Compound, System, Method, Remark, K_VRH [GPa], Modulus of rigidity (Hill average) [GPa]
polar orthorhombic ZrO₂ (space group Pca2_1) with 3.12% of the cations replaced by La and 3.12% by Nb, "stress-free, one quasi-random Zr30LaNbO64 cell", HSE06, not checked against measurements, 195, 103
monoclinic (P21/c) HfO2 with Ca on 3.12% of the cation sites and Nb on 6.25% of the cation sites, "stress-free, one quasi-random Hf29Nb2CaO64 cell", r2SCAN+rVV10, not checked against measurements, 184, 101
polar orthorhombic (Pca21) ZrO₂ with Pb on 6.25% of the cation sites and compensating vacancies on 3.12% of the O sites, "stress-free, one quasi-random Zr30Pb2O62 cell", LDA, not checked against measurements, 191, 96
"Pca2_1 ZrO₂:(La,Ti) with 12.5% La and 6.25% Ti on the cation sublattice and 3.12% charge-compensating V_O on the O sublattice", "stress-free, one quasi-random Zr26La4Ti2O62 cell", r²SCAN, not checked against measurements; the polar phase is strongly distorted, 177, 65
"Al-doped m-HfO₂ (P21/c, 6.25% cation substitution, charge-compensating vacancies at 1.56% of O sites, dopants sequentially filling neighboring cation planes normal to the polar-phase b axis)", "stress-free, Hf30Al2O63 cell", r2SCAN+rVV10, not checked against measurements, 177, 91
"Pca2_1 Hf₀.₅Zr₀.₅O₂:(La,Sc) with 6.25% La and 6.25% Sc on the cation sublattice and 3.12% charge-compensating V_O on the O sublattice", "stress-free, one quasi-random Hf14Zr14La2Sc2O62 cell", r2SCAN+rVV10, not checked against measurements; the polar phase is strongly distorted, 205, 87
polar orthorhombic HfO₂ (space group Pca2_1) with 12.5% of the cations replaced by Y and 12.5% by Nb, "stress-free, one quasi-random Hf24Y4Nb4O64 cell", r2SCAN+rVV10, not checked against measurements, 205, 109
polar orthorhombic Hf₀.₅Zr₀.₅O₂ (space group Pca2_1) with 12.5% of the cations replaced by Gd and 12.5% by Nb, "stress-free, one quasi-random Hf12Zr12Gd4Nb4O64 cell", LDA, "not checked against measurements; uncertain, as one strain is very soft", 211, 104
"Pca2_1 HfO₂:(Al,Ti) with 12.5% Al and 6.25% Ti on the cation sublattice and 3.12% charge-compensating V_O on the O sublattice", "stress-free, one quasi-random Hf26Al4Ti2O62 cell", HSE06, "not checked against measurements; the polar phase is strongly distorted; uncertain, as one strain is very soft", 138, 60
polar orthorhombic Hf₀.₅Zr₀.₅O₂ (space group Pca2_1) with 3.12% of the cations replaced by Lu and 3.12% by Ta, "stress-free, one quasi-random Hf15Zr15LuTaO64 cell", r2SCAN+rVV10, not checked against measurements, 218, 114
"o-HfO₂:Ce (Pca2₁, 12.5% of cations) with the dopants filling successive neighbouring cation planes stacked along [100]", "stress-free, Hf28Ce4O64 cell", LDA, not checked against measurements, 223, 109
polar orthorhombic ZrO₂ (space group Pca2_1) with 3.12% of the cations replaced by Sc and 3.12% by Nb, "stress-free, one quasi-random Zr30ScNbO64 cell", PBEsol, not checked against measurements, 205, 103
polar orthorhombic ZrO₂ (space group Pca2_1) with 3.12% of the cations replaced by Sr and 6.25% by Ta, "stress-free, one quasi-random Zr29Ta2SrO64 cell", r2SCAN+rVV10, not checked against measurements, 203, 105
monoclinic (P21/c) ZrO2 with Mg on 6.25% of the cation sites and compensating vacancies on 3.12% of the O sites, "stress-free, one quasi-random Zr30Mg2O62 cell", r2SCAN+rVV10, not checked against measurements, 198, 89
polar orthorhombic (Pca21) HfO₂ with Sb on 18.8% of the cation sites and compensating vacancies on 4.69% of the O sites, "stress-free, one quasi-random Hf26Sb6O61 cell", r²SCAN, not checked against measurements, 144, 78
polar orthorhombic (Pca21) HfO2 with Ni on 9.38% of the cation sites and compensating vacancies on 4.69% of the O sites, "stress-free, one quasi-random Hf29Ni3O61 cell", r2SCAN+rVV10, not checked against measurements, 207, 93
polar orthorhombic (Pca21) Hf₀.₂₅Zr₀.₇₅O₂ with Y on 12.5% of the cation sites and compensating vacancies on 3.12% of the O sites, "stress-free, one quasi-random Zr21Hf7Y4O62 cell", LDA, not checked against measurements; a more distorted form of the stress-free polar phase is lower, 216, 85
"polar orthorhombic (Pca21) HfO2 with Gd on 12.5% of the cation sites, Ce on 6.25% of the cation sites and compensating vacancies on 3.12% of the O sites", "stress-free, one quasi-random Hf26Gd4Ce2O62 cell", r2SCAN+rVV10, not checked against measurements; the polar phase is strongly distorted, 216, 90
In-substituted m-phase Hf₀.₅Zr₀.₅O₂ (P21/c) with an In cation fraction of 18.8% and a compensating O-vacancy fraction of 4.69%, "stress-free, one quasi-random Hf13Zr13In6O61 cell", r2SCAN+rVV10, not checked against measurements, 189, 85
polar orthorhombic (Pca21) ZrO₂ with Fe on 18.8% of the cation sites and compensating vacancies on 4.69% of the O sites, "stress-free, one quasi-random Zr26Fe6O61 cell", r²SCAN, not checked against measurements, 146, 72
polar orthorhombic (Pca21) HfO₂ with Mg on 9.38% of the cation sites and compensating vacancies on 4.69% of the O sites, "stress-free, one quasi-random Hf29Mg3O61 cell", HSE06, "not checked against measurements; uncertain, as one strain is very soft", 194, 88
"o-ZrO₂:Ge (Pca2₁, 12.5% of cations) with the dopants filling successive neighbouring cation planes stacked along [100]", "stress-free, Zr28Ge4O64 cell", HSE06, not checked against measurements, 197, 96
tetragonal (P42/nmc) Hf0.5Zr0.5O2 with Cd on 3.12% of the cation sites and compensating vacancies on 1.56% of the O sites, "stress-free, one quasi-random Zr16Hf15CdO63 cell", r2SCAN+rVV10, not checked against measurements, 184, 65
"Pca2_1 ZrO₂:(Gd,Si) with 12.5% Gd and 6.25% Si on the cation sublattice and 3.12% charge-compensating V_O on the O sublattice", "stress-free, one quasi-random Zr26Gd4Si2O62 cell", PBEsol, not checked against measurements; the polar phase is strongly distorted, 179, 75
polar orthorhombic HfO₂ (space group Pca2_1) with 12.5% of the cations replaced by Sc and 12.5% by Ta, "stress-free, one quasi-random Hf24Sc4Ta4O64 cell", r²SCAN, not checked against measurements, 207, 114
polar orthorhombic (Pca21) Hf₀.₅Zr₀.₅O₂ with Lu on 6.25% of the cation sites and compensating vacancies on 1.56% of the O sites, "stress-free, one quasi-random Hf15Zr15Lu2O63 cell", LDA, not checked against measurements, 228, 107
polar orthorhombic (Pca21) Hf₀.₅Zr₀.₅O₂ with Cd on 9.38% of the cation sites and compensating vacancies on 4.69% of the O sites, "stress-free, one quasi-random Zr15Hf14Cd3O61 cell", r2SCAN+rVV10, not checked against measurements; the polar phase is strongly distorted; a more distorted form of the stress-free polar phase is lower, 201, 77
t-Hf₀.₅Zr₀.₅O₂:Ni (P42/nmc) with 9.38% Ni on the cation sublattice and 4.69% charge-compensating V_O on the O sublattice, "stress-free, one quasi-random Zr15Hf14Ni3O61 cell", r2SCAN+rVV10, "not checked against measurements; the tetragonal cell is distorted, and is tetragonal only on average", 199, 75
polar orthorhombic (Pca21) HfO2 with In on 3.12% of the cation sites and Nb on 3.12% of the cation sites, "stress-free, one quasi-random Hf30InNbO64 cell", LDA, not checked against measurements, 235, 118
polar orthorhombic (Pca21) ZrO2 with B on 6.25% of the cation sites and compensating vacancies on 1.56% of the O sites, "stress-free, one quasi-random Zr30B2O63 cell", LDA, not checked against measurements, 210, 93
polar orthorhombic (Pca21) HfO2 with Be on 3.12% of the cation sites and compensating vacancies on 1.56% of the O sites, "stress-free, one quasi-random Hf31BeO63 cell", PBEsol, not checked against measurements, 204, 104
polar orthorhombic (Pca21) ZrO₂ with Sc on 6.25% of the cation sites and compensating vacancies on 1.56% of the O sites, "stress-free, one quasi-random Zr30Sc2O63 cell", r²SCAN, not checked against measurements, 203, 100